Calculated properties

| compound | space group | case | theory | result | experiment |
|---|---|---|---|---|---|
| RbAg3Al2 | P6/mmm | - | r2SCAN meta-GGA | volumetric mass density 5.85 g/cc; E_compound − E_competing phases 127 meV per atom; energy of cohesion 2.73 eV per atom; D(EF) 0.34 per eV per atom | - |
| HfNbGaC | P63mc | - | r2SCAN meta-GGA | volumetric mass density 9.63 g/cc; E_compound − E_competing phases 17 meV per atom; energy of cohesion 6.55 eV per atom; D(EF) 0.26 per eV per atom | - |
| SrCuSeF | P4/nmm | - | r2SCAN meta-GGA | volumetric mass density 5.70 g/cc; E_compound − E_competing phases -14 meV per atom; energy of cohesion 4.53 eV per atom | - |
| NaPm₃Se₄ | Pm-3m | - | r2SCAN+rVV10 | volumetric mass density 6.28 g/cc; E_compound − E_competing phases -15 meV per atom; D(EF) 0.22 per eV per atom | - |
| MoB₄ | Immm | - | r2SCAN+rVV10 | volumetric mass density 5.46 g/cc; E_compound − E_competing phases 96 meV per atom; energy of cohesion 6.42 eV per atom; D(EF) 0.07 per eV per atom | MoB4 (P63/mmc): density 6.176 g/cm³ |
| ErNiGeH | P-3m1 | - | r2SCAN meta-GGA | volumetric mass density 8.84 g/cc; E_compound − E_competing phases 49 meV per atom; D(EF) 0.48 per eV per atom | - |
| Y₂Zn₃ | Immm | - | r2SCAN meta-GGA | volumetric mass density 5.90 g/cc; E_compound − E_competing phases 75 meV per atom; energy of cohesion 2.88 eV per atom; D(EF) 0.78 per eV per atom | - |
| tetragonal KN₃ | I4/mcm | - | r2SCAN meta-GGA | volumetric mass density 2.06 g/cc; E_compound − E_competing phases -30 meV per atom; energy of cohesion 4.00 eV per atom | density 2.04 g/cm³ (body-centred tetragonal) |
| ZnTa₂N₄ | Cc | spin-restricted | r2SCAN meta-GGA | volumetric mass density 9.58 g/cc; energy of cohesion 6.22 eV per atom | - |
| ScAsTe | Pnma | - | r2SCAN+D4 | volumetric mass density 6.17 g/cc; E_compound − E_competing phases 30 meV per atom | - |
| KAgZrS₃ | P2₁/m | - | r2SCAN+rVV10 | volumetric mass density 4.01 g/cc; E_compound − E_competing phases -27 meV per atom; energy of cohesion 4.60 eV per atom | - |
| CrIn₃₁Sn₁₆Se₁₆ | P2 | - | r2SCAN+rVV10 | volumetric mass density 5.46 g/cc; E_compound − E_competing phases 73 meV per atom; energy of cohesion 3.15 eV per atom; D(EF) 0.01 per eV per atom | - |